First-principles data

With DD-PBE0, we obtain for interstitial hydrogen in amorphous indium tungsten oxide (In:W = 14:1) (remark: a learned potential made the glass; not checked against measurements; single trapped electrons weren't searched, and may be lower in hybrids) a standard deviation over samples of the transition level (+1/-1, between each charge's most stable site, counting only the hydride at -1) of 0.17 eV.